Calculated properties

a CuInP2S6-type monolayer of AgAlP2S6, in a form with no polar shift, on the polar form's lattice by DFT-LDA (remark: not checked against measurements; it has no polar well) => total energy minus that of the polar form 0.0 meV per 10-atom cell
a CuInP2S6-type monolayer of CuBiP2Se6, in a form that is antipolar, with alternate rows of cells reversed, on the polar form's lattice by r²SCAN (remark: not checked against measurements) => total energy minus that of the polar form 10.2 meV per 10-atom cell